DFT results

crystal & symmetry & method & density of states within about 0.2 eV of the Fermi energy [states/eV per atom] \\
\hline
trigonal zinc lead selenide (ZnPb₂Se₃) & P-3m1, No. 164 & vdW-DF-cx & 0.020 \\